Computed values

rev-vdW-DF2 predicts that Si(OEt)4 adsorbed on bare RuAl(110) (coverage 1.00 per nm², intact) (remark: the same calculation in r2SCAN+rVV10 missed its lab check; at best metastable, as a reacted form is lower in r2SCAN+rVV10) has an adsorption energy (negative if bound) of -1.90 eV.
optB88-vdW//rev-vdW-DF2 gives the elementary step BHF* + * → BH* + F* on Mo(321) (remark: the same calculation in rev-vdW-DF2 missed its lab check) an activation barrier from the adsorbed reactant of 0.32 eV.
RPBE//rev-vdW-DF2 predicts that the reaction TaCp(CO)4(g) + 3 Al(CH3)3(g) + 28/11 H2(g) → Al3Ta(s) + CpH(g) + 27/22 C2H4(g) + 4 CO(g) + 72/11 CH4(g) (remark: this method missed its lab check, putting depositions too far uphill) has an electronic reaction energy of -1.21 eV, a reaction free energy with each gas at 1 bar (200 °C) of -4.20 eV, a reaction free energy with each gas at 1 bar (300 °C) of -4.87 eV and a reaction free energy with each gas at 1 bar (400 °C) of -5.50 eV.
r²SCAN gives a Zn atom (bonded to 5 O; 3.85 Å from the defect) at an O vacancy holding one H (charge +1; as H on metal; the missing O was bonded to 2 In and 1 Zn; nearest metals Zn at 1.9 Å, In at 2.1 Å, In at 2.3 Å, Ga at 3.2 Å and Ga at 3.3 Å) in amorphous phase of InGaZnO4 (270 K/ps quench) (remark: such values missed their lab check; a learned potential made the glass) a quadrupole coupling C_Q of ⁶⁷Zn of 33.3 MHz and a field-gradient asymmetry η of 0.27.